Calculated properties

InGaZnO4 (space group R3m) doped with 1.4×10²¹ cm⁻³ Ce on 11.1% of the Ga sites (crystalline, separate Ga and Zn layers, periodic dopants (q = 0), undoped r2SCAN cell, w/o SOC) was studied in LAK on r²SCAN geometries (remark: the same calculation in HSE06 missed its lab check; dopant states pin the Fermi level, so the carrier count is an estimate), where its rigid-band optical mass m*_opt along c of the undoped crystal at matched electron density equals 0.324 m0 and its basal-plane (⊥ c) electron conductivity mass of the pristine host under equivalent rigid-band n-type doping equals 0.325 m0. Si3Ge (P-4m2) with Bi on 12.5% of the Ge sites (1.5×10²¹ cm⁻³) (ordered alloy, periodic array of neutral dopants, at the undoped r2SCAN lattice, no spin-orbit coupling) was studied in LAK on r²SCAN geometries (remark: the same calculation in HSE06 missed its lab check), where its rigid-band optical mass m*_opt along c of the undoped crystal at matched electron density equals 0.508 m0 and its basal-plane (⊥ c) electron conductivity mass of the pristine host under equivalent rigid-band n-type doping equals 0.457 m0. Br-doped ZnO (P63mc, 2.78% of O sites substituted, 1.2×10²¹ cm⁻³) (regularly spaced neutral dopants, constrained to the pristine r2SCAN cell, no SO coupling) was studied in LAK on r²SCAN geometries (remark: the same calculation in HSE06 missed its lab check), where its rigid-band optical mass m*_opt along c of the undoped crystal at matched electron density equals 0.458 m0 and its basal-plane (⊥ c) electron conductivity mass of the pristine host under equivalent rigid-band n-type doping equals 0.475 m0. 2H-MoTe2:Nb (P63/mmc, 12.5% Mo-site substitution, [Nb] = 1.6×10²¹ cm⁻³) (bulk layered structure, periodically repeated neutral impurities, r2SCAN+rVV10 lattice of the pure host, spin-orbit coupling not included) was studied in TASK on r²SCAN+rVV10 geometries (remark: the same calculation in HSE06 missed its lab check), where its rigid-band optical effective mass of the undoped host along the c axis at the same hole density equals 2.56 m0 and its conductivity effective mass perpendicular to c for the undoped host with rigid bands at the same hole concentration equals 1.01 m0. 4H-SiC (P63mc) doped with phosphorus to 1.3×10²¹ cm⁻³ (2.78% of the silicon sites) (charge-neutral periodic doping, quasicubic site bonded to 4 carbon atoms, cell fixed to the undoped r2SCAN lattice, dopant site symmetry 3m, no spin-orbit interaction) was studied in HSE06 on r²SCAN geometries (remark: this method missed its lab check; another form is close in energy, and other methods may prefer it), where its rigid-band optical mass m*_opt along c of the undoped crystal at matched electron density equals 0.695 m0 and its basal-plane (⊥ c) electron conductivity mass of the pristine host under equivalent rigid-band n-type doping equals 0.365 m0. Within DFT-r2SCAN, GaN (space group P6_3mc) doped with 6.1×10²⁰ cm⁻³ of Si replacing 1.39% of the Ga atoms (regularly spaced neutral dopants, constrained to the pristine r2SCAN cell, no SO coupling) (remark: the same calculation in HSE06 missed its lab check) is found to have a rigid-band optical mass m*_opt along c of the undoped crystal at matched electron density of 0.343 m0 and a basal-plane (⊥ c) electron conductivity mass of the pristine host under equivalent rigid-band n-type doping of 0.386 m0. S-site-doped 2H-MoS2 (P63/mmc) with an atomic ratio As/(S + As) of 1% (3.7×10²⁰ cm⁻³) (bulk layered structure, periodically repeated neutral impurities, r2SCAN+rVV10 lattice of the pure host, spin-orbit coupling not included) was studied in LAK on r²SCAN+rVV10 geometries (remark: the same calculation in HSE06 missed its lab check), where its rigid-band optical effective mass of the undoped host along the c axis at the same hole density equals 0.886 m0 and its conductivity effective mass perpendicular to c for the undoped host with rigid bands at the same hole concentration equals 0.736 m0. 2H-WS2:As (P63/mmc, 6.25% S-site substitution, [As] = 2.3×10²¹ cm⁻³) (bulk layered structure, periodically repeated neutral impurities, r2SCAN+rVV10 lattice of the pure host, spin-orbit coupling not included) was studied in HSE06 on r²SCAN+rVV10 geometries (remark: this method missed its lab check), where its rigid-band optical effective mass of the undoped host along the c axis at the same hole density equals 1.11 m0 and its conductivity effective mass perpendicular to c for the undoped host with rigid bands at the same hole concentration equals 0.677 m0. Si3Ge (P-4m2) with Ga on 6.25% of the Ge sites (7.5×10²⁰ cm⁻³) (ordered alloy, periodic array of neutral dopants, at the undoped r2SCAN lattice, no spin-orbit coupling) was studied in TASK on r²SCAN geometries (remark: the same calculation in HSE06 missed its lab check), where its rigid-band optical effective mass of the undoped host along the c axis at the same hole density equals 0.314 m0 and its conductivity effective mass perpendicular to c for the undoped host with rigid bands at the same hole concentration equals 0.315 m0. Within DFT-r2SCAN, Si-doped GaN (P63mc, 6.25% of Ga sites substituted, 2.7×10²¹ cm⁻³) (regularly spaced neutral dopants, constrained to the pristine r2SCAN cell, no SO coupling) (remark: the same calculation in HSE06 missed its lab check) is found to have a rigid-band optical mass m*_opt along c of the undoped crystal at matched electron density of 0.593 m0 and a basal-plane (⊥ c) electron conductivity mass of the pristine host under equivalent rigid-band n-type doping of 0.663 m0. Mo-site-doped 2H-MoSe2 (P63/mmc) with an atomic ratio Re/(Mo + Re) of 2% (3.2×10²⁰ cm⁻³) (bulk layered structure, periodically repeated neutral impurities, r2SCAN+rVV10 lattice of the pure host, spin-orbit coupling not included) was studied in LAK on r²SCAN+rVV10 geometries (remark: the same calculation in HSE06 missed its lab check), where its rigid-band optical mass m*_opt along c of the undoped crystal at matched electron density equals 0.577 m0 and its basal-plane (⊥ c) electron conductivity mass of the pristine host under equivalent rigid-band n-type doping equals 0.678 m0. S-site-doped 2H-WS2 (P63/mmc) with an atomic ratio Cl/(S + Cl) of 2.08% (7.7×10²⁰ cm⁻³) (bulk layered structure, periodically repeated neutral impurities, r2SCAN+rVV10 lattice of the pure host, spin-orbit coupling not included) was studied in r²SCAN on r²SCAN+rVV10 geometries (remark: the same calculation in HSE06 missed its lab check), where its rigid-band optical mass m*_opt along c of the undoped crystal at matched electron density equals 0.586 m0 and its basal-plane (⊥ c) electron conductivity mass of the pristine host under equivalent rigid-band n-type doping equals 0.642 m0. Within TASK on r²SCAN geometries, InGaZnO4 (space group R3m) doped with 3.1×10²¹ cm⁻³ W on 25% of the Ga sites (layered Ga/Zn ordering, periodically repeated neutral impurities of Cs symmetry, r2SCAN lattice of the pure host crystal, spin-orbit coupling not included) (remark: the same calculation in HSE06 missed its lab check; another form is close in energy, and other methods may prefer it; dopant states pin the Fermi level, so the carrier count is an estimate) is found to have a rigid-band optical mass m*_opt along c of the undoped crystal at matched electron density of 0.376 m0 and a basal-plane (⊥ c) electron conductivity mass of the pristine host under equivalent rigid-band n-type doping of 0.366 m0. W-site-doped 2H-WSe2 (P63/mmc) with an atomic ratio Nb/(W + Nb) of 4.17% (6.7×10²⁰ cm⁻³) (bulk layered structure, periodically repeated neutral impurities, r2SCAN+rVV10 lattice of the pure host, spin-orbit coupling not included) was studied in TASK on r²SCAN+rVV10 geometries (remark: the same calculation in HSE06 missed its lab check), where its rigid-band optical effective mass of the undoped host along the c axis at the same hole density equals 1.18 m0 and its conductivity effective mass perpendicular to c for the undoped host with rigid bands at the same hole concentration equals 0.708 m0. ZnO (P63mc) with Sc on 2.78% of the Zn sites (1.2×10²¹ cm⁻³) (periodic array of neutral dopants, at the undoped r2SCAN lattice, no spin-orbit coupling) was studied in DFT-r2SCAN (remark: the same calculation in HSE06 missed its lab check), where its rigid-band optical mass m*_opt along c of the undoped crystal at matched electron density equals 0.457 m0 and its basal-plane (⊥ c) electron conductivity mass of the pristine host under equivalent rigid-band n-type doping equals 0.477 m0. Within HSE06 on r²SCAN geometries, In-doped ZnO (P63mc, 6.25% of Zn sites substituted, 2.6×10²¹ cm⁻³) (regularly spaced neutral dopants, constrained to the pristine r2SCAN cell, no SO coupling) (remark: this method missed its lab check) is found to have a rigid-band optical mass m*_opt along c of the undoped crystal at matched electron density of 0.538 m0 and a basal-plane (⊥ c) electron conductivity mass of the pristine host under equivalent rigid-band n-type doping of 0.557 m0. 4H-SiC (P63mc) doped with gallium to 1.0×10²¹ cm⁻³ (2.08% of the silicon sites) (periodically repeated neutral dopants, h site coordinated by 4 C, r2SCAN lattice constants of the pristine host, site symmetry 3m, no SOC) was studied in TASK on r²SCAN geometries (remark: the same calculation in HSE06 missed its lab check; another form is close in energy, and other methods may prefer it), where its rigid-band optical effective mass of the undoped host along the c axis at the same hole density equals 0.942 m0 and its conductivity effective mass perpendicular to c for the undoped host with rigid bands at the same hole concentration equals 1.07 m0. ZnO (space group P6_3mc) doped with 5.9×10²⁰ cm⁻³ of Hf replacing 1.39% of the Zn atoms (regularly spaced neutral dopants, constrained to the pristine r2SCAN cell, no SO coupling) was studied in TASK on r²SCAN geometries (remark: the same calculation in HSE06 missed its lab check), where its rigid-band optical mass m*_opt along c of the undoped crystal at matched electron density equals 0.447 m0 and its basal-plane (⊥ c) electron conductivity mass of the pristine host under equivalent rigid-band n-type doping equals 0.467 m0. Within DFT-r2SCAN, InGaZnO4 (space group R3m) doped with 3.1×10²¹ cm⁻³ Al on 25% of the Zn sites (crystalline, separate Ga and Zn layers, periodic dopants (q = 0), undoped r2SCAN cell, w/o SOC) (remark: the same calculation in HSE06 missed its lab check) is found to have a rigid-band optical mass m*_opt along c of the undoped crystal at matched electron density of 1.01 m0 and a basal-plane (⊥ c) electron conductivity mass of the pristine host under equivalent rigid-band n-type doping of 0.561 m0. S-site-doped 2H-WS2 (P63/mmc) with an atomic ratio P/(S + P) of 1.56% (5.7×10²⁰ cm⁻³) (bulk layered structure, periodically repeated neutral impurities, r2SCAN+rVV10 lattice of the pure host, spin-orbit coupling not included) was studied in HSE06 on r²SCAN+rVV10 geometries (remark: this method missed its lab check), where its rigid-band optical effective mass of the undoped host along the c axis at the same hole density equals 0.861 m0 and its conductivity effective mass perpendicular to c for the undoped host with rigid bands at the same hole concentration equals 0.659 m0. Si3Ge (P-4m2) with P on 2.08% of the Ge sites (2.5×10²⁰ cm⁻³) (ordered alloy, periodic array of neutral dopants, at the undoped r2SCAN lattice, no spin-orbit coupling) was studied in TASK on r²SCAN geometries (remark: the same calculation in HSE06 missed its lab check), where its rigid-band optical mass m*_opt along c of the undoped crystal at matched electron density equals 0.321 m0 and its basal-plane (⊥ c) electron conductivity mass of the pristine host under equivalent rigid-band n-type doping equals 0.557 m0. Within LAK on r²SCAN geometries, Al-doped ZnO (P63mc, 2.78% of Zn sites substituted, 1.2×10²¹ cm⁻³) (regularly spaced neutral dopants, constrained to the pristine r2SCAN cell, no SO coupling) (remark: the same calculation in HSE06 missed its lab check) is found to have a rigid-band optical mass m*_opt along c of the undoped crystal at matched electron density of 0.458 m0 and a basal-plane (⊥ c) electron conductivity mass of the pristine host under equivalent rigid-band n-type doping of 0.475 m0. Within TASK on r²SCAN+rVV10 geometries, Se-site-doped 2H-WSe2 (P63/mmc) with an atomic ratio As/(Se + As) of 1.56% (5.0×10²⁰ cm⁻³) (bulk layered structure, periodically repeated neutral impurities, r2SCAN+rVV10 lattice of the pure host, spin-orbit coupling not included) (remark: the same calculation in HSE06 missed its lab check) is found to have a rigid-band optical effective mass of the undoped host along the c axis at the same hole density of 1.17 m0 and a conductivity effective mass perpendicular to c for the undoped host with rigid bands at the same hole concentration of 0.732 m0. ZnO (P63mc) with H on 2.08% of the O sites (8.8×10²⁰ cm⁻³) (periodic array of neutral dopants, at the undoped r2SCAN lattice, site symmetry 3m, no spin-orbit coupling) was studied in LAK on r²SCAN geometries (remark: the same calculation in HSE06 missed its lab check; another form is close in energy, and other methods may prefer it), where its rigid-band optical mass m*_opt along c of the undoped crystal at matched electron density equals 0.427 m0 and its basal-plane (⊥ c) electron conductivity mass of the pristine host under equivalent rigid-band n-type doping equals 0.443 m0. Sn-doped GaN (P63mc, 6.25% of Ga sites substituted, 2.7×10²¹ cm⁻³) (regularly spaced neutral dopants, constrained to the pristine r2SCAN cell, no SO coupling) was studied in HSE06 on r²SCAN geometries (remark: this method missed its lab check), where its rigid-band optical mass m*_opt along c of the undoped crystal at matched electron density equals 0.567 m0 and its basal-plane (⊥ c) electron conductivity mass of the pristine host under equivalent rigid-band n-type doping equals 0.639 m0. InGaZnO4 (R3m) with Nb on 11.1% of the Ga sites (1.4×10²¹ cm⁻³) (crystal with Ga and Zn in separate layers, periodic array of neutral dopants, at the undoped r2SCAN lattice, site symmetry m, no spin-orbit coupling) was studied in HSE06 on r²SCAN geometries (remark: this method missed its lab check; another form is close in energy, and other methods may prefer it), where its rigid-band optical mass m*_opt along c of the undoped crystal at matched electron density equals 0.534 m0 and its basal-plane (⊥ c) electron conductivity mass of the pristine host under equivalent rigid-band n-type doping equals 0.424 m0. Within DFT-r2SCAN, heavily Al-doped Si3Ge (P-4m2) with 0.694% substitution on the Si sublattice (2.5×10²⁰ cm⁻³) (ordered alloy, periodic array of neutral dopants, site beside 2 Si and 2 Ge, at the undoped r2SCAN lattice, site symmetry mm2, no spin-orbit coupling) (remark: the same calculation in HSE06 missed its lab check; another form is close in energy, and other methods may prefer it) is found to have a rigid-band optical effective mass of the undoped host along the c axis at the same hole density of 0.314 m0 and a conductivity effective mass perpendicular to c for the undoped host with rigid bands at the same hole concentration of 0.319 m0. Within DFT-r2SCAN, bismuth-doped Si3Ge (P-4m2) with [Bi_Si] = 1.5×10²¹ cm⁻³ (4.17% of that sublattice) (ordered alloy, periodic array of neutral dopants, site beside 2 Si and 2 Ge, at the undoped r2SCAN lattice, site symmetry mm2, no spin-orbit coupling) (remark: the same calculation in HSE06 missed its lab check; another form is close in energy, and other methods may prefer it) is found to have a rigid-band optical mass m*_opt along c of the undoped crystal at matched electron density of 0.491 m0 and a basal-plane (⊥ c) electron conductivity mass of the pristine host under equivalent rigid-band n-type doping of 0.447 m0. Within TASK on r²SCAN geometries, 4H-SiC (P63mc) doped with boron to 3.0×10²¹ cm⁻³ (6.25% of the silicon sites) (periodically repeated neutral dopants, h site coordinated by 4 C, r2SCAN lattice constants of the pristine host, site symmetry 3m, no SOC) (remark: the same calculation in HSE06 missed its lab check; another form is close in energy, and other methods may prefer it) is found to have a rigid-band optical effective mass of the undoped host along the c axis at the same hole density of 1.02 m0 and a conductivity effective mass perpendicular to c for the undoped host with rigid bands at the same hole concentration of 1.11 m0. InGaZnO4 (space group R3m) doped with 1.4×10²¹ cm⁻³ Ta on 11.1% of the In sites (crystalline, separate Ga and Zn layers, periodic dopants (q = 0), undoped r2SCAN cell, w/o SOC) was studied in HSE06 on r²SCAN geometries (remark: this method missed its lab check), where its rigid-band optical mass m*_opt along c of the undoped crystal at matched electron density equals 1.05 m0 and its basal-plane (⊥ c) electron conductivity mass of the pristine host under equivalent rigid-band n-type doping equals 0.514 m0. Si-site P-doped Si3Ge (P-4m2, P/(P+Si) = 0.694%, N_P = 2.5×10²⁰ cm⁻³) (ordered alloy, periodic array of neutral dopants, site beside 4 Si, at the undoped r2SCAN lattice, site symmetry -42m, no spin-orbit coupling) was studied in LAK on r²SCAN geometries (remark: the same calculation in HSE06 missed its lab check; another form is close in energy, and other methods may prefer it), where its rigid-band optical mass m*_opt along c of the undoped crystal at matched electron density equals 0.359 m0 and its basal-plane (⊥ c) electron conductivity mass of the pristine host under equivalent rigid-band n-type doping equals 0.515 m0. heavily B-doped Si3Ge (P-4m2) with 2.08% substitution on the Ge sublattice (2.5×10²⁰ cm⁻³) (ordered-alloy model without spin-orbit coupling, periodic arrangement of neutral dopant atoms, undoped bulk r2SCAN cell dimensions) was studied in LAK on r²SCAN geometries (remark: the same calculation in HSE06 missed its lab check), where its rigid-band optical effective mass of the undoped host along the c axis at the same hole density equals 0.330 m0 and its conductivity effective mass perpendicular to c for the undoped host with rigid bands at the same hole concentration equals 0.332 m0.